Compound & System & Method & Remark & Et − EV (0/-2, m-HfO₂) [eV] \\
\hline
O interstitial defect in the vicinity of the monoclinic HfO₂(001)/a-SiO₂ interface & within amorphous SiO₂, 5.4 Å off interface 2, attached to 2 Si in charge state q = 0, to 2 Si in charge state q = -2 & HISS & one site in one model; the defect moves or rebonds away from this site; not converged with the cell's size; the same calculation in HSE06 missed its lab check & 2.81 \\